Simulation summary

- amorphous In-Ga-Zn oxide (In:Ga:Zn = 2:1:1), O atom (neighbours In at 2.05 Å (which has 5 O), Ga at 2.07 Å (5 O), In at 2.24 Å (6 O), In at 2.31 Å (5 O)), defect-free, quenched sample 1, 1 eV broadening, energy scale calibrated to ZnO's measured peak: r2SCAN with a full core hole (remark: not checked against measurements; a learned potential made the glass) O K-edge absorption cross section at the 1st of 3 peaks 1.19 Mb, O K-edge XANES peak height (absolute cross section, 2nd of 3 peaks) 0.93 Mb, σ_peak (O K-edge XAS, peak 3 of 3) 0.41 Mb
- α-cristobalite SiO2(101) surface with 4.9 NH2 groups per nm², reaction NH2* + aniline → NHPh* + NH3, 1.63 nm² supercell: rev-vdW-DF2//r2SCAN+rVV10 (remark: r2SCAN+rVV10 missed its lab check on barriers; the slab has a lower form; the surface is metastable, as it has a lower form) ΔE‡ (from the adsorbed state) 1.49 eV, transition-state energy referenced to the reactants at infinite separation 0.83 eV